{"compound": "Ta3TiC4", "space_group": "P4/mmm", "system": "neutral Ti vacancy, 32-atom cell, from the pure elements", "method": "RPBE", "remark": "doubtful: it includes the strain energy of another functional's geometry", "E_f [eV]": 5.35}
{"compound": "CuBiSCl2", "space_group": "Cmcm", "system": "neutral S interstitial, 30-atom cell, from the pure elements", "method": "PBEsol+D3(BJ)", "remark": "doubtful: it includes the strain energy of another functional's geometry", "E_f [eV]": 0.44}
{"compound": "BiInSe3", "system": "neutral vacant Se site (next to 3 Bi and 3 In) in a sheet, 35-atom supercell, referenced to the pure elements", "method": "DFT (r2SCAN)", "remark": "doubtful: it includes the strain energy of another functional's geometry", "E_f [eV]": 1.89}
{"compound": "TiMo2SiC4", "space_group": "P3m1", "system": "neutral C vacancy (site 6 of 8), 48-atom cell, from the pure elements", "method": "DFT-PBEsol", "E_f [eV]": 0.50}